DFT results

DFT (r2SCAN) predicts that Rh2FeAl [Fm-3m] has a density of 8.99 g/cm³, an energy above competing phases of -10 meV/atom, a cohesive energy of 5.51 eV/atom and a states at Fermi level of 0.95 per eV per atom.

hybrid DFT (HSE06) gives monoclinic Li7O9Zr2 [Cm] a calculated band gap of 4.19 eV.